Ti(CH3)Cl3 on I-covered, Si-terminated TiSi2(111) (C54 phase, I coverage 5.9 nm⁻²), 1.36 nm² of surface per periodic cell / RPBE//rev-vdW-DF2 (remark: the same calculation in rev-vdW-DF2 missed its lab check on clean surfaces; an adsorbed state may be short-lived; the layer has a lower arrangement that the search missed) / adsorption energy ΔE_ads (exothermic negative): 0.47 eV